## InGaZnO$_{4}$ (amorphous), Zn atom (neighbours O at 1.91, 1.92, 1.96 and 2.14 Å; nearest metal In at 3.03 Å), non-defective cell, melt-quench realization 1
r²SCAN results
remark: not checked against measurements; a learned potential made the glass
initial-state Zn 1s binding-energy shift (relative to its element's mean in the defect-free film): 0.48 eV